At the r²SCAN+rVV10 level, InSbO3 [R-3] shows an elastic constant C$_{15}$ of 2.8 GPa.